compound; symmetry; system; functional; remark; result
Ti3SiN2; P63/mmc; -; r²SCAN, from the optical spectrum; -; ħω_p (Drude) 3.18 eV
Al2ZnGeN4; I-42m; -; r²SCAN+rVV10; -; "r2SCAN full-QHA average linear CTE at room temperature 3.5 10⁻⁶/K; fraction of the positive contribution to thermal expansion canceled by modes with negative Grüneisen parameters at room temperature (r2SCAN) 1 %; largest principal value of the r²SCAN thermal expansion tensor at room temperature 3.7 10⁻⁶/K; r²SCAN coefficient of thermal expansion along the direction of lowest expansion at room temperature 3.1 10⁻⁶/K; coefficient of linear thermal expansion α along the lowest-expansion axis (300 K, vdW-corrected r²SCAN) 3.1 10⁻⁶/K"
CrO5P; P4/n; -; r²SCAN+U+rVV10; -; "ρ 3.55 g cm⁻³; energy above the convex hull of competing phases 37 meV atom⁻¹"
GaNi2S3; Cc; -; DFT (r2SCAN); -; average C_abs/V of a small sphere in water (λ = 400–700 nm) 12.3 μm² per μm³
Fe6CoGe; R-3m; j: 1.1, double counting: fixed, bands: r2scan, kelvin: 600; r²SCAN+DMFT at 600 K with J = 1.1 eV and a fixed double counting, paramagnetic, with an assumed rate for phonons; -; "ρ (paramagnetic, DMFT, T = 600 K) 133 μΩ cm; Seebeck coefficient S of the paramagnetic phase at T = 600 K from DMFT 4.7 uV/K"
Ir3YP; I4mm; -; DFT (r2SCAN); -; mean atomic volume 17 A^3/atom
trirutile WCr2O6; -; -; r²SCAN+U with independent particles and r²SCAN+U's gap; -; "difference in optical absorption threshold between polarizations 0.11 eV; IPA optical dielectric constant 6.54; absorption coefficient at 589 nm 0.44 per μm; theoretical maximum solar cell efficiency for a film 30 nm thick 5.6 %"
Hf4SrN6; Cmcm; -; r²SCAN+rVV10; -; calculated band-gap energy 0.8 eV
ordered Mg0.75Cd0.25S; Pmn21; temperature: 900, bands: hse06, carriers: holes, doping: 19; phonons at Γ and the response to a field (r²SCAN); -; "AMSET input static dielectric constant ε0 6.9; effective polar phonon energy 46 meV"
Sn3Zr5O; P63/mcm; spin-restricted; DFT (r2SCAN); -; bulk modulus B0 130 GPa
Hf3C2O; C2/m; -; G₀W₀@r²SCAN; -; "excited-electron lifetime at 2 eV from one-shot GW 7.9 fs; electron IMFP at 2 eV (G0W0) 4.0 nm; electron IMFP at 5 eV (G0W0) 0.7 nm; G0W0 quasiparticle lifetime of holes 2 eV below the Fermi level 10.2 fs; hole λ_inel (2 eV, G₀W₀) 5.4 nm"
Nb3NiSe6(0001) surface; P6322; -; DFT (r2SCAN); -; surface energy 0.4 J/m²
GaMgF5; C2221; -; DFT (r2SCAN); -; magnetic moment 0.0 μB/atom
Ir2EuP2; P3221; -; DFT (r2SCAN); -; "ρ 10.90 g cm⁻³; energy above the convex hull of competing phases -49 meV atom⁻¹; cohesion energy 5.73 eV/atom"
FeCuBi2O6; R3; temperature: 300; Boltzmann equation in PET-OMat, on a structure that the potential relaxed and DFT didn't; without scattering by spins; "bb component of the lattice thermal conductivity tensor at room temperature (BTE with MLIP force constants) 3.43 W m-1 K-1; lattice thermal conductivity along [001] at room temperature obtained by solving the BTE with MLIP force constants 3.43 W m-1 K-1"
TiScAs; P4/nmm; -; DFT (r2SCAN); -; "ρ 5.20 g cm⁻³; energy above the convex hull of competing phases -57 meV atom⁻¹; cohesion energy 4.98 eV/atom; Fermi-level density of states 0.78 per eV per atom"